We ran HSE06 on InGaB₂As₄(010) (P1) (film thickness 7.4 Å) and found that its electron affinity is 4.33 eV. When SrSeO₃(100) (Pnma) (film thickness 18.7 Å) is calculated with TM (remark: doubtful: the run may have ended in a false, metastable or unconverged electronic or spin state), the electron affinity is 2.74 eV. We ran MS1 on HfO₂(100) (Pmn2₁) (film thickness 3.4 Å) and found that its electron affinity is 2.82 eV. As measured, HfO2 (phase not stated) has an electron affinity of 2.5 eV. When a two-dimensional structure of ScBiTe₃ is calculated with LDA (remark: doubtful), the electron affinity is 4.75 eV. We ran optB86b-vdW on a two-dimensional structure of BiTe₂ (C2/m) (layer count 3) and found that its electron affinity is 4.14 eV. When BaMoO₄(001) (P2₁/m) (film thickness 7.5 Å) is calculated with r²SCAN, the electron affinity is 1.48 eV. We ran r²SCAN on Na₂Cu₂ZrS₄(001) (C2/m) (film thickness 19.5 Å) and found that its electron affinity is 2.52 eV. When ordered Ge₀.₅Si₀.₅O₂(001) (P4̄2₁m) (film thickness 11.2 Å) is calculated with PBEsol, the electron affinity is 5.37 eV. We ran PBEsol on Cd₃Zn₃S₄Se₂(100) (C2) (film thickness 6.0 Å) and found that its electron affinity is 3.89 eV. We ran HLE16 on a two-dimensional structure of PbMnBr₄ (P2/m) (layer count 3) and found that its electron affinity is 5.36 eV. When ordered InP₀.₈Sb₀.₂(100) (Imm2) (film thickness 8.5 Å) is calculated with LDA, the electron affinity is 4.05 eV. When the (11-20) surface of GdZnPO (R-3m) (9.7 Å film) is calculated with HSE06, the electron affinity is 2.48 eV. We ran SCAN+rVV10 on KGaSe₂(001) (C2/c) (film thickness 5.4 Å) and found that its electron affinity is 2.60 eV. When LiVSe₂(112̄0) (R3m) (film thickness 16.8 Å) is calculated with LDA, the electron affinity is 4.49 eV. When a two-dimensional structure of ordered In₀.₅Ga₀.₅Te (P3̄m1) (1L) is calculated with MS-B86bl (remark: doubtful), the electron affinity is 3.87 eV. We ran LDA on ordered LiTe₀.₅S₁.₅(001) (P2₁/c) (film thickness 11.5 Å) and found that its electron affinity is 4.63 eV.